Simulation summary

Formula & Symmetry & Case & Functional & Remark & Result \\
\hline
interstitial H near the interface of SiO2 on Si0.5Ge0.5(001) strained to Si & - & 0.9 Å into the amorphous SiO2 from interface 2, bonded to 1 O at charge +1, bonded to 1 Si at charge -1 & HSE06 & one site in one model; its rebonding leaves an atom further out short of a bond; this method missed its lab check; includes rebonding & Franck–Condon (vertical) charge transition level, 0 → -1, above the Si$_{0.5}$Ge$_{0.5}$ valence band edge 0.72 eV; E$_{relax}$ after vertical transition (0 → -1) 0.33 eV; configuration-coordinate difference ΔQ between the 0 and -1 charge states 3.7 amu^½ Å \\
AlP & F$\bar{4}$3m, #216 & brittle cleavage parallel to the (111) crystallographic plane, interlayer spacing 2.37 Å at the cut, Al termination on one face and P on the other & PBEsol on rescaled r²SCAN geometries & not checked against measurements & maximum traction under rigid separation (estimated at the r2SCAN peak-traction opening) 20.8 GPa \\
short-circuited metal-insulator-metal stack (metal: W(110), insulator: wurtzite Al$_{0.67}$Sc$_{0.33}$N(0001)) & - & 8 cation planes thick, ordered alloy with zigzag chains of the rarer cation, bcc W strained to fit the film, abrupt single-domain model, with 1/3 N removed for each outermost cation at its top interface, polarized away from the top interface, planes counted from the interface that the polarization points away from & r²SCAN+rVV10 & not checked against measurements & plane-resolved DOS at E = E$_{F}$ in cation plane no. 1 0.076 per eV per cation; plane-resolved DOS at E = E$_{F}$ in cation plane no. 2 0.0078 per eV per cation; plane-resolved DOS at E = E$_{F}$ in cation plane no. 3 0.0011 per eV per cation; plane-resolved DOS at E = E$_{F}$ in cation plane no. 4 0.00016 per eV per cation; plane-resolved DOS at E = E$_{F}$ in cation plane no. 5 0.00026 per eV per cation; plane-resolved DOS at E = E$_{F}$ in cation plane no. 6 0.0013 per eV per cation \\
bare rutile TiO2(110) & - & ordered monolayer of the carboxylic acid C12H24O2 (R-COOH → RCOO* + H*, R = undecyl, H* on a surface anion), 5.23 molecules per nm², 2 per cell & r²SCAN+rVV10 on rev-vdW-DF2 geometries & this kind of calculation missed its lab check; sensitive to the slab's thickness; such changes were mostly too negative; not every molecule is bonded to the surface; protons moved, so the layer isn't quite the equation's product & WF shift vs. uncoated substrate (flat-band vacuum-level step) -2.09 eV \\
step in which adsorbed CH$_{3}$CCH and adsorbed O react to give adsorbed CH$_{2}$CCH and adsorbed OH on Ir(100) & - & - & rev-vdW-DF2 & not checked against measurements & energy change of the surface reaction, each species adsorbed on its own -0.18 eV \\
CH2CHN(CH2)CH2 adsorbed on Al-terminated Ni2Al3(10-11) & - & - & r²SCAN+rVV10//rev-vdW-DF2 & the same calculation in rev-vdW-DF2 missed its lab check & E$_{f}$ [CH$_{4}$(g)/NH$_{3}$(g)/H$_{2}$(g) reference] 3.40 eV \\
non-crystalline La$_{2}$Si$_{2}$O$_{7}$ & - & reaction La-O + NH3 → La-NH2 + H-O of one molecule with one La-O bond, for cleavage of one typical La–O bond of length 2.64 Å, La center bound to 8 O, departing O bound to 1 Si and 3 La, angles at O of 94°, 98° and 113° to the bond & r²SCAN+rVV10 & a learned potential made the glass; the attacked bond doesn't fully break & calculated Γ-point electronic gap of the cell in the reaction's final state 4.12 eV \\
self-trapped holes (a peroxide at charge +2) in amorphous Ga-Zn oxide (Ga:Zn = 5:1) & - & at most a few Å from an O site at E$_{VBM}$, starting coordination 3 × Ga (r = 1.82, 1.86, 1.92 Å), μ$_{e}$ at the CBM, vs. the perfect film & DD-PBE0 & a learned potential made the glass; not checked against measurements, and a related check on crystals missed; one site in one model & formation energy of the defect in the +2 charge state 6.33 eV \\
VN & P$\bar{6}$m2, #187 & Ni diffusion by exchange with a vacancy, on the N sublattice, in a pair with one N vacancy & r²SCAN & this method missed its lab check; a lower path may be missing & activation energy of diffusion at a fixed vacancy concentration 2.47 eV \\
pristine (001) facet of m-HfO$_{2}$ & - & F atom (bonded to 2 Hf of the surface) of reacted MoF6 (split into F4Mo (on Hf and O) and 2 × F (on Hf)), areal coverage of 0.95 per square nanometer & HSE06 ΔSCF on r²SCAN+rVV10 geometries & not checked against measurements; the surface is metastable, as it has a lower form; other products may be lower & ΔBE(F 1s) vs. F bonded to Mo in MoF$_{6}$(g) -3.04 eV \\
a-In–Ga–Zn–O with cation ratio In:Ga:Zn = 2:3:1 & - & O atom (bonded to 2 In and 2 Ga at 1.83 to 2.30 Å), defect-free, melt-quenched sample 6 & HSE06 on r²SCAN geometries & such values missed their lab check; a learned potential made the glass; the sign means little, as η is near 1 & ¹⁷O NMR quadrupolar coupling parameter C_Q -3.61 MHz \\
P42/nmc tetragonal HfO$_{2}$ containing 6.25% yttrium and 6.25% niobium on the metal sites & - & -2% biaxial strain relative to the polar phase's (001) plane, lowest-energy orientation for this phase, one Hf$_{28}$Y$_{2}$Nb$_{2}$O$_{64}$ SQS cell & r²SCAN+rVV10 & this method missed its lab check; the tetragonal cell is distorted, and is tetragonal only on average & ΔE relative to the polar Pca2_1 film 35.2 meV per formula unit \\
a-Ga-Zn-O (cation ratio Ga:Zn = 2:1) & - & O atom (bonded to 3 Ga; 3.81 Å from the defect) at an O vacancy (charge +2; the missing O was bonded to 2 Ga and 1 Zn; nearest metals Zn at 2.2 Å, Ga at 2.9 Å, Ga at 3.4 Å, Ga at 3.4 Å and Zn at 3.4 Å) & LAK on r²SCAN geometries & such values missed their lab check; a learned potential made the glass; includes a lasting rearrangement of the glass & ¹⁷O NMR quadrupolar coupling parameter C_Q 4.62 MHz \\
reaction Ti(N(CH3)2)2Cl2* → Ti(N(CH3)2)Cl2* + N(CH3)2* on Al-terminated γ-TiAl(110) precovered with 6.6 H per nm² & - & supercell area of 1.37 nm² & optB88-vdW//rev-vdW-DF2 & the same calculation in rev-vdW-DF2 missed its lab check on clean surfaces' barriers; the layer rearranges into a lower form than its reference; counts from the reactant's rearranged layer & E$_{a}$ from the adsorbed reactant 0.82 eV \\
fluorine-terminated silicon (100) in the 2×1 reconstruction (one F at each end of every dimer) & - & one impact of a neutral 25 eV F atom, impinging normally, impact parameters 1.31 Å (Si, 2.5 Å below the top) and 0.63 Å (Si, 3.9 Å below the top), slab 0 K, at the peak-force instant for the projectile & r²SCAN molecular dynamics & one trajectory, not a mean & force on the incident particle 69.1 eV/Å; projectile–nearest Si distance 1.12 Å; E$_{kin}$ of the projectile 5.68 eV \\
bare TiN(100) & - & surface Ti atom (bonded to 5 N, and to Al of the adsorbate; 0.2 Å below the adsorbate-free surface's top heavy atom) beside the adsorbed product of the step AlMe2(OiPr) → AlMe(OiPr)* + Me*, coverage 0.86 per nm² & PBEsol ΔSCF on r²SCAN+rVV10 geometries & its lab check passed, but had no case like this; the program warned about the relaxation's electronic state; the product may have lower forms & ΔBE(Ti 2p3/2) vs. the substrate peak -0.36 eV \\
amorphous In-Ga-Zn oxide (In:Ga:Zn = 1:1:2) & - & O atom (bonded to 1 In and 2 Ga; 2.77 Å from the defect) at an O vacancy holding two H (charge 0; as two H on metals; the missing O was bonded to 1 Ga and 2 Zn; nearest metals Ga at 1.9 Å, Zn at 1.9 Å, Zn at 2.1 Å, Zn at 3.1 Å and Ga at 3.3 Å) & LAK on r²SCAN geometries & such values missed their lab check; a learned potential made the glass & ¹⁷O NMR quadrupolar coupling parameter C_Q 5.43 MHz \\
a-Al$_{2}$O$_{3}$ with 7.2 F/nm² & - & ligand transfer F* + B(CH3)3 → CH3* + BF(CH3)2, which hands CH3 to a top Al atom (originally bonded to 2 O and 2 F), 1.11 nm² supercell & ωB97M-V//r²SCAN+rVV10 & not checked against measurements; one patch of a glass that a learned potential made; the surface is metastable, as it has a lower form & adsorption energy E$_{ads}$ prior to reaction, with negative values for exothermic adsorption -0.50 eV; reaction energy ΔE = E(separated products) − E(separated reactants) 0.21 eV; reaction energy before product desorption, relative to the separated reactants -0.03 eV; E$_{des}$ of the gaseous product 0.24 eV \\
ordered Mg$_{0.5}$Zn$_{0.5}$O & Pmc2$_{1}$, #26 & point defect $\mathrm{Ni_{Mg}}$, ordered alloy & HSE06 & this method missed its lab check & highest stable charge state 1 e; lowest stable charge state q 0.00 e \\
a-In–Ga–Zn–O with cation ratio In:Ga:Zn = 1:4:1 & - & O atom (bonded to 1 In and 2 Ga; 2.58 Å from the defect) at interstitial H (charge -1; as H on metal; nearest metals Ga at 1.5 Å, Ga at 2.6 Å, Ga at 2.6 Å, In at 2.9 Å and Zn at 3.2 Å) & r²SCAN & such values missed their lab check; a learned potential made the glass; usually not the lowest form at this charge; includes a lasting rearrangement of the glass & ¹⁷O NMR quadrupolar coupling parameter C_Q 5.24 MHz; EFG asymmetry parameter η 0.35 \\
near-interface Si dangling bond (back-bonds: 2 Si, 1 O) + H, Hf$_{0.5}$Zr$_{0.5}$O$_{2}$/SiO$_{2}$/Si(001) & - & 0.6 Å inside the Si from interface 1, where its top (001) surface meets SiO$_{2}$ & HSE06 & one site in one model; a lower structure may be missing; this method missed its lab check & passivation energy relative to H$_{2}$ molecules (negative if exothermic) with the Fermi level at Si midgap -1.25 eV \\
Cl-doped ZnTe (F-43m, 5.6×10²⁰ cm⁻³, 3.12% of Te sites substituted) & - & neutral dopants in a periodic supercell, lattice constants fixed at the undoped r2SCAN+rVV10 values, without SOC & TASK on r²SCAN geometries & not checked against measurements & dopant-induced VB edge shift (host-core reference) -0.086 eV; valence-band-edge spectral weight after doping 95 %; fraction of the valence band edge state on chlorine 0.4 %; ΔE$_{C}$ on doping (host-core aligned) -0.361 eV; band-unfolding weight of the CBM state 58 %; CBM weight on Cl 4.0 % \\
an O dangling bond (backed by two Hf) with added H near the interface of amorphous HfO2 on monolayer WS2 & - & 1.2 Å into the amorphous HfO2 from interface 1 & HSE06+D3(BJ) & one site in one model; a lower structure may be missing; not checked against measurements & binding energy (positive if bound) relative to interstitial H 5.6 Å into the amorphous HfO2 (Fermi level at the VBM of monolayer WS2) 0.42 eV; binding energy (positive if bound) relative to interstitial H 5.6 Å into the amorphous HfO2 (Fermi level at mid-gap of monolayer WS2) 0.42 eV; binding energy (positive if bound) relative to interstitial H 5.6 Å into the amorphous HfO2 (Fermi level at the CBM of monolayer WS2) 0.42 eV \\
O2 adsorbed on Rh(111) precovered with 1.9 (MeCp) per nm² & - & 1.57 nm² cell & RPBE//rev-vdW-DF2 & the same calculation in rev-vdW-DF2 missed its lab check on clean surfaces & adsorption energy, with more negative values meaning stronger binding -1.03 eV \\
aqueous [WOCl2(OH)2(H2O)]⁻ & - & distorted octahedral, doublet & ωB97M-V/SMD//B3LYP-D4 with no outer waters & - & smallest WBI between W and a bonded Cl atom 0.55; W–Cl Wiberg bond index (highest value) 0.57; W–oxo Wiberg bond index 1.79; W–OH Wiberg bond index 0.71; W–OH2 Wiberg bond index 0.18 \\
a-In–Ga–Zn–O with cation ratio In:Ga:Zn = 4:1:1 & - & O atom (bonded to 3 In and 1 Zn; 2.57 Å from the defect) at an O vacancy with one H 3.7 Å away (charge -1; as H on metal; the missing O was bonded to 4 In; the metals nearest to the vacant site are Ga at 1.7 Å, In at 1.7 Å, In at 1.8 Å, In at 3.2 Å and Zn at 3.6 Å) & HSE06 on r²SCAN geometries & such values missed their lab check; a learned potential made the glass; it may ionize in a larger cell; metals trap two of the electrons, and in HSE06 such forms are almost never as stable as charge +1 & ¹⁷O NMR quadrupolar coupling parameter C_Q 1.59 MHz \\
a-In–Ga–Zn–O with cation ratio In:Ga:Zn = 2:1:2 & - & Ga atom (bonded to 4 O; 3.88 Å from the defect) at interstitial H (charge +1; as a hydroxyl; nearest metals Zn at 2.5 Å, In at 2.7 Å, Zn at 2.7 Å, In at 2.8 Å and In at 3.5 Å) & r²SCAN & such values missed their lab check; a learned potential made the glass; includes a lasting rearrangement of the glass & ⁷¹Ga quadrupolar coupling constant C_Q -12.0 MHz; EFG asymmetry parameter η 0.59 \\
interstitial H near the Si(001)/HfO$_{2}$ interface & - & 0.1 Å into the amorphous HfO2 from interface 2, the lower (001) face of Si against HfO2, bonded to 1 O at charge +1, bonded to 1 H at charge -1 & HSE06 & one site in one model; the defect moves or rebonds away from this site; its depth differs with its charge; this method missed its lab check; includes rebonding & configuration-coordinate difference ΔQ between the +1 and -1 charge states 11.4 amu^½ Å \\
the first transition state in the aqueous cleavage of the Si-O bond of SiF3-OSi(OH)3 (a cluster model of SiO2) by water & - & 4 further explicit waters, in pure water, associative path; at this point: Si-O forms & B3LYP-D4/C-PCM & the vibrations don't confirm a saddle & r(Si–O_leaving) 1.585 Å; forming Si–O bond distance 2.379 Å; bond angle between the attacking and departing groups 82 degrees \\
2H-MoSe2 (P63/mmc) with Te on 6.25% of the Se sites (2.0×10²¹ cm⁻³) & - & bulk layered crystal, periodic array of neutral dopants, at the undoped r2SCAN+rVV10 lattice, no spin-orbit coupling & TASK on r²SCAN+rVV10 geometries & not checked against measurements & conduction-band velocity normalised to the undoped value, after correction for supercell folding, at the energy to which one electron per dopant would fill the band 1.04; unfolded CB spectral weight at E$_{F}$ assuming 1 e⁻ per dopant 96 %; fraction of conduction-band weight on tellurium at the level one electron per dopant would fill to 1.8 %; wavefunction weight of the undoped conduction band on the replaced atom, at the nominal Fermi level for one electron per impurity atom 1.1 % \\
H at a regular As–As bond near the interface of Al$_{2}$O$_{3}$ on GaAs(001) with an As-terminated surface & - & at a depth of 1.0 Å in GaAs, measured from interface 1 between its upper As-terminated (001) face and Al$_{2}$O$_{3}$ & r²SCAN & one site in one model; a metastable level in HSE06; includes a wider rearrangement of the stack; the same calculation in HSE06 missed its lab check & Fermi level position above the GaAs VBM where the stable charge state changes between +1 and 0 0.00 eV \\
HCOOH* → CHOH* + O* on Mo(110) precovered with 1.7 C$_{6}$H$_{6}$/nm² & - & supercell area of 1.75 nm² & rev-vdW-DF2 & this method missed its lab check on clean surfaces' barriers; the barrier may be too high, as the path starts above the reactants' lowest state; any barrier to entering the layer is left out & transition-state energy referenced to the vapor-phase reactant -1.23 eV \\